DFT results

Formula, Space group, System, Method, Remark, Result
NbMoS4, Cm, -, r2SCAN+D3(BJ), -, lattice constant a 12.14 Å; lattice constant b 3.259 Å; lattice constant c 5.657 Å; density 4.764 g/cm³; mean distance to the nearest neighbour 2.418 Å; β of the conventional cell 99.06 °
Ti6TaAlC4, P-6m2, "neutral titanium antisite on the tantalum site (TiTa), 48-atom supercell, elemental reference states", PET-OMAD-S (machine-learned potential), -, defect formation energy -0.1 eV
Sr4FeCo3N8, Cm, -, r2SCAN, -, volume 14 Å³/atom
BaGa3Si, I4mm, "neutral missing silicon atom (VSi), periodic cell with 45 atoms", SOGGA, -, density of states within about 0.4 eV of the Fermi level 0.314 states/eV per atom
Sr2Zr2Sb2OF2, I4/mmm, -, SOGGA, doubtful: it includes the strain energy of another functional's geometry, energy of formation -2.3 eV/atom
Fr4HgAs2, C2/m, -, HSE06, -, volume 51 Å³/atom
ScZrZn2, Cmcm, "(010) surface, 9.3 Å slab", PET-OMAD-S (machine-learned potential), -, surface energy 1.5 J/m2
Ba3Y4O9, R3, "Pb substituting for Y (site 2 of 4), 1 in 8", PBEsol, doubtful, net spin moment of the cell 0.875 μB; largest spin moment on one atom 0.117 μB
ZrTiPt2Si2, Pmc21, "Cu substituting for Pt (next to 2 Pt, 4 Si, 4 Ti and 2 Zr), 1 in 8", OFR2, doubtful: it includes the strain energy of another functional's geometry, substitution energy 1.5 eV
CaMgSb2, Pmmn, -, HSE06, "doubtful: the k-points may have missed a band edge, or a crossing of bands", calculated widest gap near the Fermi level 0.248 eV; calculated gap between filled and empty levels 0.248 eV
CaAg2Zn2, I4/mmm, "(100) surface, 8.3 Å film", PBEsol, -, work function 3.8 eV
Ti2W3C2N3, P3m1, "sulfur on the carbon site (SC) (next to 6 W), 1 of 8 replaced", MACE-MPA-0 (machine-learned potential), -, substitution energy 1.0 eV
SrPbSe2, P4/mmm, "(110) surface, 18.4 Å slab", WC, -, calculated band gap 1.2 eV
RuNi2Cu2, R-3m, "(11-20) surface, 7.7 Å slab", HSE06, -, density of states within about 0.2 eV of the Fermi level 0.456 states/eV per atom
Ti2PS2, R-3m, -, r2SCAN+D3(BJ), -, lattice constant a 3.435 Å; lattice constant c 25.71 Å; density 3.618 g/cm³; mean distance to the nearest neighbour 2.428 Å; mean spacing of the layers 8.570 Å
Sr4SnPbS6, C2, -, PBEsol, -, onset of strong absorption (10 per μm) 2.364 eV; reflectance at 589 nm 30.47 %; refractive index at 589 nm 3.463; extinction coefficient at 589 nm 0.040; refractive index at 193 nm 1.696; extinction coefficient at 193 nm 1.613
Hf2TiS4Se2, -, "neutral S vacancy (next to 3 Hf) in a sheet, 27-atom cell", r2SCAN, -, electron affinity 5.3 eV
Ag2SeO3, P21/c, "Ga substituting for Se, 1 in 8", LDA, doubtful: it includes the strain energy of another functional's geometry, substitution energy -1.5 eV
Cd4HgSeTe4, Imm2, "(100) surface, 9.1 Å film", HSE06, -, mean distance to the nearest neighbour 2.722 Å; distance between the film's outermost nuclei 7.451 Å; shortest distance between two atoms 2.608 Å
TaCoAl2, P4/mmm, "(110) surface, 8.0 Å slab", PET-OMat-S (machine-learned potential), -, surface energy 2.0 J/m2
MnPt6Zn5, Cmmm, "(010) surface, 18.1 Å slab", r2SCAN, not the ground state, density of states within about 0.2 eV of the Fermi level 0.276 states/eV per atom; spin polarisation near the Fermi level -4.75 %; largest spin moment on one atom 4.147 μB
In3As2Sb, P-3m1, "neutral antimony self-interstitial (Sb_i), periodic cell with 24 atoms", LDA, -, density of states within about 0.4 eV of the Fermi level 0.345 states/eV per atom
MnPbTeO6, P312, "(11-20) surface, 7.7 Å slab", HLE16, not the ground state, ionization energy 8.1 eV
La2Cu2O5, Pbam, "(010) surface, 15.6 Å slab", r2SCAN+D3(BJ), -, density of states within about 0.2 eV of the Fermi level 0.299 states/eV per atom
Au4In2Sb, R-3m, "(11-20) surface, 3.6 Å slab", HSE06, doubtful: it includes the strain energy of another functional's geometry, surface energy 0.5 J/m2
Ti5Si3, P63/mcm, -, r2SCAN+rVV10, -, density of states within about 0.4 eV of the Fermi level 0.635 states/eV per atom
NiAs-type BaO, P63/mmc, "W substituting for Ba, 1 in 18", r2SCAN+D3(BJ), "doubtful: the moment doesn't fit the electron count, so bands are partly filled on this k-mesh", net spin moment of the cell 2.75 μB; largest spin moment on one atom 1.246 μB
Mn4Co3, R-3, "magnesium on the manganese site (MgMn) (next to 6 Co and 2 Mn), 1 of 16 replaced", r2SCAN+rVV10, -, density of states within about 0.4 eV of the Fermi level 0.822 states/eV per atom; spin polarisation near the Fermi level 44.09 %; net spin moment of the cell 59.91 μB; largest spin moment on one atom 3.608 μB
Ni2Ga2Al, -, "film with its surfaces parallel to the (11-20) planes, ≈8-Å-thick layer with the outermost Al substituted by Si, indices in the ordered crystal's lattice basis", PBEsol, -, work function 4.9 eV
TiMoS2Se2, P3m1, "neutral F interstitial, 24-atom cell", LDA, "doubtful: the cell, or its vacuum, may be too small for this result", density of states within about 0.4 eV of the Fermi level 0.223 states/eV per atom
TaPd2, Immm, "Ag substituting for Pd, 1 in 18", optPBE-vdW, doubtful: it includes the strain energy of another functional's geometry, substitution energy 1.1 eV
WPd8, I4/mmm, "(110) surface, 11.6 Å film", EAM (force field), -, surface energy 1.4 J/m2